First-principles data

Mg/Nb co-doped zinc-blende GaN (33.3% Mg and 16.7% Nb, as fractions of cation sites), cell and ions relaxed to zero stress, single Ga24Mg16Nb8N48 SQS cell
functional: r²SCAN
remark: not checked against measurements
energy relative to the wurtzite-type (B4) structure: 58.4 meV per formula unit

Ti/C co-substituted B1-Al0.67Sc0.33N (Ti on 2.08% of cation sites, C on 2.08% of anion sites), cell and ions relaxed to zero stress, single Al31Sc16TiCN47 SQS cell
functional: r²SCAN
remark: the same calculation in r2SCAN+rVV10 missed its lab check
energy relative to the wurtzite-type (B4) structure: 138.8 meV per formula unit

B1-phase AlN with Be occupying 4.17% and Hf occupying 4.17% of cation sites, cell and ions relaxed to zero stress, single Al44Be2Hf2N48 SQS cell
functional: PBEsol
remark: the same calculation in r2SCAN+rVV10 missed its lab check
energy relative to the wurtzite-type (B4) structure: 208.2 meV per formula unit

B1-phase AlN with Zn occupying 12.5% and Hf occupying 12.5% of cation sites, cell and ions relaxed to zero stress, single Al36Zn6Hf6N48 SQS cell
functional: PBEsol
remark: the same calculation in r2SCAN+rVV10 missed its lab check
energy relative to the wurtzite-type (B4) structure: 178.8 meV per formula unit

NaCl-type AlN with Y substituting 16.7% of the cations, cell and ions relaxed to zero stress, single Al40Y8N48 SQS cell
functional: LDA
remark: the same calculation in r2SCAN+rVV10 missed its lab check
energy relative to the wurtzite-type (B4) structure: 173.0 meV per formula unit

zinc blende AlN with Mg on 12.5% of the cation sites and Mo on 4.17% of the cation sites, stress-free, one quasi-random Al40Mg6Mo2N48 cell
functional: LDA
remark: not checked against measurements
energy relative to the wurtzite-type (B4) structure: 50.2 meV per formula unit

layered hexagonal Al0.75Sc0.25N doped with 12.5 cat% Gd, held flat, cell and ions relaxed to zero stress, single Al30Sc12Gd6N48 SQS cell
functional: LDA
remark: not checked against measurements
energy relative to the wurtzite-type (B4) structure: 90.3 meV per formula unit

zinc blende GaN doped with 50% Y on the cation sites, cell and ions relaxed to zero stress, single Ga24Y24N48 SQS cell
functional: PBEsol
remark: not checked against measurements
energy relative to the wurtzite-type (B4) structure: 125.6 meV per formula unit

NaCl-type Al0.75Sc0.25N with B substituting 4.17% of the cations, cell and ions relaxed to zero stress, single Al34Sc12B2N48 SQS cell
functional: r²SCAN+rVV10
remark: this method missed its lab check
energy relative to the wurtzite-type (B4) structure: 165.1 meV per formula unit

NaCl-type GaN with Lu substituting 16.7% of the cations, cell and ions relaxed to zero stress, single Ga40Lu8N48 SQS cell
functional: PBEsol
remark: the same calculation in r2SCAN+rVV10 missed its lab check
energy relative to the wurtzite-type (B4) structure: 600.9 meV per formula unit

NaCl-type AlN with In substituting 8.33% of the cations, cell and ions relaxed to zero stress, single Al44In4N48 SQS cell
functional: PBEsol
remark: the same calculation in r2SCAN+rVV10 missed its lab check
energy relative to the wurtzite-type (B4) structure: 297.5 meV per formula unit

layered hexagonal AlN doped with 25 cat% Sc, held flat, cell and ions relaxed to zero stress, single Al36Sc12N48 SQS cell
functional: PBEsol
remark: not checked against measurements
energy relative to the wurtzite-type (B4) structure: 74.8 meV per formula unit

zinc blende AlN with Zn on 4.17% of the cation sites and Ta on 2.08% of the cation sites, stress-free, one quasi-random Al45Zn2TaN48 cell
functional: r²SCAN
remark: not checked against measurements
energy relative to the wurtzite-type (B4) structure: 57.3 meV per formula unit

AlN with dual cation substitution by Ca (25%) and Hf (25%) in the layered-hexagonal (h-BN-type) phase, layers held planar, cell and ions relaxed to zero stress, single Al24Ca12Hf12N48 SQS cell
functional: r²SCAN
remark: not checked against measurements
energy relative to the wurtzite-type (B4) structure: 112.6 meV per formula unit

ZB GaN:Mg,O (2.08% of cations replaced by Mg, 2.08% of anions by O), cell and ions relaxed to zero stress, single Ga47MgN47O SQS cell
functional: r²SCAN
remark: not checked against measurements
energy relative to the wurtzite-type (B4) structure: 15.7 meV per formula unit

zinc blende AlN doped with 33.3% Er on the cation sites, cell and ions relaxed to zero stress, single Al32Er16N48 SQS cell
functional: LDA
remark: not checked against measurements
energy relative to the wurtzite-type (B4) structure: 95.5 meV per formula unit